Simulation summary

| crystal | symmetry | theory | result | expt. |
|---|---|---|---|---|
| chalcopyrite SnZnAs2 | - | r2SCAN+rVV10 | electron effective mass m_n* (density of states) 0.030 mₑ; electron effective density of states (Nc) at 300 K 1.3e+17 cm^-3; energy separation to the next conduction band 0.95 eV; m_h* 0.36 mₑ; m*_DOS,h 1.2 mₑ; N_v at 300 K 3.2e+19 cm^-3 | hole mass 0.35 m_e |
| Ti3NbMn | C2/m | r2SCAN meta-GGA | plasma frequency 3.08 eV; RMS Fermi velocity 2.40 ×10⁵ m/s; product of resistivity and mean free path 13.7 ×10⁻¹⁶ Ω m²; min. plasma freq. 2.08 eV; largest intraband plasma frequency 4.27 eV; resistivity × MFP along the best axis 7.65 ×10⁻¹⁶ Ω m² | - |
| ZnNiCa | C2/m, No. 12 | r2SCAN meta-GGA | volume per atom 19.4 Å³ per atom | - |
| La4BaSe5 | C2/m, No. 12 | r2SCAN+rVV10 | barium 5d density of states at the Fermi energy per eV per barium atom 0.48; lanthanum 5d density of states at the Fermi energy per eV per lanthanum atom 0.86; lanthanum 4f density of states at the Fermi energy per eV per lanthanum atom 0.21; selenium 4p density of states at the Fermi energy per eV per selenium atom 0.059 | - |
| SnInPt4Ba2 | P-3m1, No. 164 | r2SCAN meta-GGA | optical reflectivity R at 450 nm 38 %; optical reflectivity R at 550 nm 48 %; optical reflectivity R at 633 nm 55 %; optical reflectivity R at 650 nm 56 % | - |
| Fr2AcAgCl6 | Fm-3m | HSE06 hybrid DFT | computed electronic band gap 4.68 eV | - |
| NiSeO4 | Cmcm, No. 63 | HSE06 hybrid DFT | max abs(m) in Ni atomic spheres 1.73 μ_B | - |
| Ca5As2OS | Cmc21 | r2SCAN meta-GGA | shear modulus G 28.2 GPa; modulus of elasticity 69.4 GPa; Poisson's ratio (μ) 0.23; mass density 3.17 g/cc; bulk modulus under hydrostatic loading 41.0 GPa; A_U 1.2 | - |
| LaSbSe | Imm2, No. 44 | r2SCAN+rVV10 | reflectance dip wavelength 470 nm; R_min at the reflectivity dip 27 % | - |
| K3LiCr2Cl9 | P-3m1 | r2SCAN+U | enthalpy of formation -1.81 eV atom⁻¹ | - |
| Zr5TiIn4 | P4/mmm | r2SCAN meta-GGA | electron occupation of the 4d subshell per zirconium atom 3.1; band center ε_4d − E_F of occupied Zr states -1.50 eV; electron occupation of the 3d subshell per titanium atom 2.7; band center ε_3d − E_F of occupied Ti states -1.15 eV; electron occupation of the 5s subshell per indium atom 1.1; band center ε_5s − E_F of occupied In states -6.15 eV | - |
| MoSb | P4/nmm, No. 129 | r2SCAN+rVV10 | enthalpy of formation 0.10 eV atom⁻¹ | - |
| alpha-WSi2 | - | r2SCAN meta-GGA | average Bader volume of W 15.2 Å³; average Bader volume of Si 12.5 Å³ | - |
| TlSO3Cl | R-3m | r2SCAN shifted to the HSE06 gap | ordinary index n_o at 589 nm (E ⊥ c) 1.83; refractive index n in the crystallographic c direction at λ = 589 nm 1.96 | - |
| MoP4O12 | C2/c | r2SCAN+U shifted to the HSE06 gap | computed absorption onset relative to the band gap 0.37 eV; direct absorption onset at α = 10 μm⁻¹ 3.07 eV; absorption coefficient at 589 nm from direct transitions 0.00 per μm; ideal solar cell efficiency η (thickness L = 0.5 μm, direct absorption) 8.9 % | - |
| ZnCoGe | P4/nmm, No. 129 | r2SCAN meta-GGA | optical reflectivity R at 450 nm 49 %; optical reflectivity R at 550 nm 41 %; optical reflectivity R at 633 nm 42 %; optical reflectivity R at 650 nm 44 % | - |